Simulation summary

NiSi₃P₄ [I-42m], substitutional gallium impurity at the silicon site (Ga(Si)) (site 1 of 2), 1 in 12; DFT-LDA; calculated largest energy gap near the Fermi level 0.221 eV; calculated energy separation between the highest filled and lowest empty states 0.000 eV